First-principles data

We ran HSE06 on a freestanding sheet of ZrS$_2$ and found that its valence band maximum below the vacuum level is 6.96 eV.

We ran HSE06 on a freestanding sheet of MgGeBr$_6$ [R3] (layer count 1) and found that its valence band maximum below the vacuum level is 7.94 eV.

When a sheet of r-BN [R3m] (5 layers) is calculated with LDA (remark: doubtful), the valence band maximum below the vacuum level is 5.55 eV.

When a $\mathrm{Li_{C}}$ center in a sheet of C (x_Li = 2.08%) is calculated with r²SCAN (remark: doubtful), the valence band maximum below the vacuum level is 4.50 eV.

We ran optB88-vdW on a (010)-oriented film of HfSnO$_4$ (~7 Å thick ({100} of the parent tetragonal lattice), outermost O replaced by Se) and found that its valence band maximum below the vacuum level is 5.90 eV.

When a (100) slab of ordered Cd$_{0.2}$Hg$_{0.8}$S [Imm2] (t$_{film}$ = 6.2 Å) is calculated with HSE06, the valence band maximum below the vacuum level is 6.19 eV.

When a (111) slab of antifluorite Mg$_2$Ge (t$_{film}$ = 14.8 Å) is calculated with PBE, the valence band maximum below the vacuum level is 3.26 eV.

We ran r²SCAN on a (010) slab of CdAs [Pbca] (t$_{film}$ = 7.8 Å) and found that its valence band maximum below the vacuum level is 4.71 eV.

When a (101) slab of Bi$_2$O$_2$Se [I4/mmm] (t$_{film}$ = 11.2 Å) is calculated with HSE06@PBE, the valence band maximum below the vacuum level is 5.14 eV. Experimentally, Bi2O2Se (I4/mmm) has an ionisation energy of 5.1 eV (n-type, valence band level).

When the (11-20) surface of NaLaO2 [R-3m] (7.3 Å film) is calculated with LDA, the valence band maximum below the vacuum level is 4.02 eV.

We ran PBEsol on a (010) slab of Na$_2$CdCl$_4$ [Pbam] (t$_{film}$ = 5.9 Å) and found that its valence band maximum below the vacuum level is 6.99 eV.

When a (100) slab of beta-Ga$_2$O$_3$ (t$_{film}$ = 6.0 Å) is calculated with revPBE, the valence band maximum below the vacuum level is 6.91 eV.

When a (010) slab of Al$_2$GeSiO$_7$ [Cm] (t$_{film}$ = 11.8 Å) is calculated with PBE, the valence band maximum below the vacuum level is 7.09 eV.

When a (100) slab of MgBi$_2$O$_6$ [P4$_2$/mnm] (t$_{film}$ = 9.7 Å) is calculated with PBEsol, the valence band maximum below the vacuum level is 7.79 eV.

We ran LDA on the (110) surface of ZrGeTe4 [Cmc21] (11.5 Å film) and found that its valence band maximum below the vacuum level is 4.94 eV.

When a (10-10) slab of ordered CuIn$_{0.5}$Al$_{0.5}$O$_2$ [P-3m1] (t$_{film}$ = 5.4 Å) is calculated with r2SCAN+rVV10, the valence band maximum below the vacuum level is 4.97 eV.